Task: estimate the ωB97M-V//ωB97X-D3(BJ) result for the gas-phase dissociation AlMe2(SiCl3)⁺ (rearranged) → AlMe2 + SiCl3⁺ (remark: not checked against measurements).
Answer: dissociation energy at 0 K 2.69 eV

Q: What does rev-vdW-DF2 give for the band of the Si-H stretch of SiH bonded to three Si (one mode per cell) at the reacting site before the step Si-H* + SiMe3(NMe2) → Si-SiMe3* + HNMe2 on H-passivated Si(100)-2×1 surface made up of H–Si–Si–H dimers (1.2 nm² surface cell)?
A: The harmonic wavenumber is 2081 cm-1.

Q: What does r2SCAN+rVV10 give for layered hexagonal (held flat) Al0.83Sc0.17N with Ga on 33.3% of the cation sites (stress-free, one quasi-random Al24Ga16Sc8N48 cell)?
A: The effective coordination number of Al is 4.4, the mean bond length of Al is 1.958 Å, the effective coordination number of Ga is 4.3, the mean bond length of Ga is 1.992 Å, the effective coordination number of Sc is 4.8 and the mean bond length of Sc is 2.103 Å.

Q: What does PBE0-D3(BJ) give for the gas-phase reaction LaCl3(NCMe) → LaCl3 + MeCN (NCMe: acetonitrile)?
A: The La-N distance to the leaving ligand in the reactant is 2.624 Å, the total Wiberg-Mayer bond order to the leaving ligand is 0.35, the relaxed force constant of the bond that breaks is 61 N/m, the Bader charge on the leaving ligand in the reactant is 0.06 e and the electronic dissociation energy to unrelaxed fragments is 111 kJ/mol.

Q: What does r2SCAN+rVV10 give for the reaction O-H* + HfCp2Me2 → O-Hf(C5H5)2Me* + CH4 (first ligand exchange) on hydroxylated α-cristobalite SiO₂(101) with 4.9 single silanols per nm² (1.63 nm² supercell)?
A: The length of the new Hf-O bond in the product is 1.99 Å.

Task: estimate the transition-state theory on r2SCAN+rVV10 result for the reaction N-H* + Mo(cht)(CO)3 → N-Mo(CO)3(cht·H)* (Mo(cht)(CO)3 = tricarbonyl(cycloheptatriene)molybdenum) on a-Si₃N₄ slab terminated by NH₂ (4.3 nm⁻²) and NH (4.3 nm⁻²) (in-plane cell area 1.16 nm², pressure of the gas 10 Pa) (remark: this method missed its lab check on sticking probabilities; a higher saddle may lie on the way; a lower path may exist; its edge-sharing tetrahedra may be unusually reactive; one patch of a glass that a learned potential made; the product can fall back, so it assumes a further step that takes 1 s; the slab has a lower form; with estimated vibrations).
Answer: log10 of the net rate per site in s⁻¹, ignoring competing reactions (150 °C) -19.1, log10 of the net rate per site in s⁻¹, ignoring competing reactions (250 °C) -18.3, log10 of the net rate per site in s⁻¹, ignoring competing reactions (350 °C) -17.7 and log10 of the net rate per site in s⁻¹, ignoring competing reactions (450 °C) -17.3

Task: estimate the scalar-relativistic r2SCAN result for an isolated system of one neutral argon atom and one neutral bismuth atom (lowest electronic state found, interaction energy divided by the bare nuclear Coulomb repulsion) (remark: not checked against measurements).
Answer: screening function (0.7 Å apart) 0.0237, screening function (0.8 Å apart) 0.0167 and screening function (0.9 Å apart) 0.0121

Task: estimate the PBEsol (partly with r2SCAN force constants) + T-matrix and Boltzmann transport result for Cr substituting for C in 4H-SiC (4H structure, Cr relaxed from the quasi-cubic C site to an interstitial-like position next to the vacancy, defect charge +1, 3 unpaired spins, no electron-phonon scattering, defect density 1e20 cm^-3, orientationally averaged) (remark: the same calculation in r2SCAN missed its lab check on dopants that give free carriers; leaves out scattering by the defect's spin or reorientation; from a small supercell, whose images affect the defect strongly).
Answer: lattice thermal conductivity at 300 K (with only the defect's mass change) 241 W/(m K)

Task: estimate the r2SCAN+rVV10 result for Y-doped, O-deficient tetragonal HfO₂ (P42/nmc) with Y on 18.8% of cation sites and compensating vacancies on 4.69% of O sites (relaxed lattice parameters and positions (zero stress), one Hf₂₆Y₆O₆₁ SQS, no configurational averaging) (remark: the tetragonal cell is distorted, and is tetragonal only on average; nearer to cubic than to tetragonal).
Answer: mean Bader charge of Y 2.26 e, mean Bader charge of Hf 2.73 e and mean Bader charge of O -1.39 e

Q: What does B2GP-PLYP-D3(BJ)//ωB97X-D3(BJ) give for e + VOF → O + VF+ + 2e (dissociative ionization, gas phase) (remark: not checked against measurements)?
A: The thermochemical threshold energy at 0 K is 13.93 eV.

Q: What does LDA on PBEsol geometries give for randomly placed Al vacancies in CuAl2 (space group I4/mcm) (11.9 per 100 lattice sites, or 18% of the Al sites) (remark: the lattice partly rebuilt itself on relaxing; a cell changed shape, which a film might not allow)?
A: The density of states at the Fermi level is 0.31 states/(eV atom).

Task: estimate the r2SCAN+rVV10 result for wurtzite-structure AlN (σ_ij = 0 for all components).
Answer: volume per cation site 20.74 Å³, c/a ratio 1.602 and mean internal parameter u 0.3817

Task: estimate the DD-PBE0 on HSE06 geometries result for N on O's site in monoclinic ZrO2 (space group P21/c) (charge +2, spin 1/2, on the O site with 3 Zr at a mean 2.09 Å, about C1 symmetry, nucleus: Zr with 6 O at 2.06 to 2.27 Å and 1 N at 2.26 Å, 2.26 Å from the atom with the most spin).
Answer: quadrupole coupling eQVzz/h of ⁹¹Zr 21.0 MHz and net spin on the atom (in its Voronoi cell) -0.005 electrons

Task: estimate the r2SCAN+rVV10 on rescaled rev-vdW-DF2 geometries result for atomic F on the stepped Mo(321) surface (1.8 F/nm², most stable site) (remark: the same calculation in rev-vdW-DF2 missed its lab check on pure metals).
Answer: adsorption energy (F taken from gaseous HF minus ½ H2, negative if exothermic) -2.18 eV

Task: estimate the r2SCAN+rVV10 result for a free-standing (110) film of 6 cation layers cut from tetragonal (P42/nmc) HfO2 (indexed on a 3.6 × 3.6 × 5.2 Å cell, at +3% biaxial strain, bare, held to its symmetry) (remark: not checked against measurements).
Answer: energy of the equally strained crystal that it was cut from relative to the bulk monoclinic (P21/c) phase without strain 204.8 meV per cation

Task: estimate the r2SCAN+rVV10 result for a C atom (in a molecule with no bond to the surface; bonded to 2 O and C) of intact adsorbed acetic acid on hydroxylated α-Al2O3(0001), with 15.3 bridging OH per nm² (coverage 0.73 per nm²).
Answer: shortest bond length C-O 1.23 Å, longest bond length C-O 1.31 Å, bond length C-C 1.50 Å and height above the adsorbate-free surface's top heavy atom 3.1 Å

Q: What does r2SCAN+rVV10 give for the reaction [C5H7O2]* + Ru(EtCp)2 → EtCp* + [C5H7O2]Ru(EtCp)* (Ru(EtCp)2 = bis(ethylcyclopentadienyl)ruthenium) at a full inhibitor layer of acetylacetone (enol) (bound by Hacac + OH* → C5H7O2* + H2O; 3.1 per nm²), less one molecule per cell, on amorphous Ta2O5 with 4.7 OH per nm² (1.27 nm² cell) (remark: not checked against measurements; one patch of a glass that a learned potential made; the slab has a lower form)?
A: The reaction energy (from the separated reactants to the adsorbed products) is 1.91 eV.

Task: estimate the HISS result for a substitutional Mn dopant in diamond-cubic Ge (space group Fd-3m) (spin magnetic moments of 3 and 4 μB in charge states 0 and -1, respectively) (remark: may be a broken-symmetry spin state; such barriers missed their lab check, and real ones can be far lower).
Answer: Marcus capture barrier (hole capture at charge -1) 0.12 eV

Q: What does HSE06-D3(BJ)//r2SCAN+rVV10 with a ωB97M-V cluster correction give for the etch step (*Si)2(*SiH)Ge(OH) + H2O(g) → (*Si)(*SiH)Ge(OH)2 + *SiH (H2O breaking the Ge-Si back bond) on Si₀.₅Ge₀.₅(100)-2×1 with one H saturating the dangling bond of each dimer atom (at the Ge atom initially bonded to one O (1.81 Å) and three Si (2.40, 2.42, 2.46 Å), 2.42 Å bond cleaved, 1.22 nm² surface cell) (remark: not checked against measurements; one random arrangement of the alloy)?
A: The adsorption energy before reaction (negative if bound) is -0.49 eV and the reaction energy (from the separated reactants to the product) is 0.29 eV.

Q: What does PBEsol + dilute-defect thermodynamics give for Si on the Mo site in Mo₅Si₃ (molybdenum silicide) (space group I4/mcm) (Wyckoff site with multiplicity 16 and point symmetry m..) (remark: not checked against measurements)?
A: The effective (Arrhenius) formation energy at 300 °C (stoichiometric crystal) is 2.05 eV, the effective (Arrhenius) formation energy at 300 °C (0.2 at.% excess Mo) is 3.38 eV and the effective (Arrhenius) formation energy at 300 °C (0.2 at.% excess Si) is 0.67 eV.

Q: What does RPBE + transition-state theory with r2SCAN vibrations give for OsAl (space group Pm-3m) (stoichiometric crystal) (remark: the same calculation in r2SCAN missed its lab check on diffusion in compounds; uses lower magnetic states in which it wasn't relaxed; a lower path may exist)?
A: The Arrhenius activation energy at 300 °C of the net-transport (not tracer) diffusivity of Os is 4.06 eV, the log10 of the net-transport (not tracer) diffusivity of Os in cm²/s at 100 °C is -56.3, the log10 of the net-transport (not tracer) diffusivity of Os in cm²/s at 300 °C is -37.2 and the log10 of the net-transport (not tracer) diffusivity of Os in cm²/s at 400 °C is -31.9.

Task: estimate the PBE0-D3(BJ)//ωB97X-D3(BJ) result for the gas-phase dissociation TiCl2(OMe)2 → TiCl(OMe)2 + Cl (remark: not checked against measurements).
Answer: bond dissociation energy at 0 K 4.10 eV

Q: What does PBEsol on HSE06 geometries give for As on O's site in β-Ga2O3 (space group C2/m) (charge 0, spin 1/2, on the O site with 3 Ga at a mean 1.91 Å, about Cs symmetry, nucleus: O with 3 Ga at 1.86 to 1.95 Å, 2.81 Å from the atom with the most spin, mean of 2 alike) (remark: this charge is never the stable one)?
A: The isotropic ¹⁷O hyperfine coupling a is -38.8 MHz, the axial ¹⁷O hyperfine coupling b (A∥ = a + 2b) is -10.6 MHz, the quadrupole coupling eQVzz/h of ¹⁷O is 5.11 MHz and the net spin on the atom (in its Voronoi cell) is 0.073 electrons.

Q: What does r2SCAN give for an H atom (of a hydroxyl; nearest O at 0.982 and 1.77 Å; its O has In at 2.20 Å (which has 4 O), In at 2.38 Å (6 O), In at 2.50 Å (5 O)) at interstitial H (charge -1; as a hydroxyl; nearest metals Ga at 2.4 Å, In at 2.6 Å, In at 2.8 Å, Ga at 2.8 Å and In at 2.8 Å) in low-density amorphous InGaZnO₄ (5.53 g/cm³) (remark: such values missed their lab check, which had only other elements; a learned potential made the glass; the structure isn't a minimum in HSE06; metals trap two of the electrons, and in HSE06 such forms are almost never as stable as charge +1; includes a lasting rearrangement of the glass)?
A: The quadrupole coupling C_Q of ²H is 0.238 MHz and the field-gradient asymmetry η is 0.07.